Calculated properties

| Formula | Space group | Case | Functional | Result |
|---|---|---|---|---|
| Al6Ni4RhIr | I4mm, tetragonal | - | HSE | volume 12 Å³ per atom |
| MgFePd6 | P4/mmm | +2% biaxial strain in the (001) plane, other dimensions held | r²SCAN | density of states within about 0.2 eV of the Fermi level 0.760 states/eV per atom; spin polarisation near the Fermi level -31.03 %; largest spin moment on one atom 3.484 μB |
| MnF3 | Pm-3m | spins alternating (110) planes | r²SCAN | magnetic moment 0.0 μB per atom |
| La2Fe2SiGe3 | P-1 | - | PET-OMat-S (machine-learned potential) | transverse speed of sound in a polycrystal 2.654 km/s; elastic Debye temperature 326.9 K |
| NiBa3O4 | R-3c, rhombohedral | - | r²SCAN | magnetic moment 0.2 μB per atom |
| SnZrTiSe6 | Cm | - | r2SCAN+rVV10 | volume 25 Å³ per atom |
| In2Au2Sr | P4/nmm, tetragonal | - | r2SCAN+SOC | formation energy -0.6 eV per atom |
| Zr5HfO6 | P-62m, hexagonal | - | TM | formation energy -2.8 eV per atom |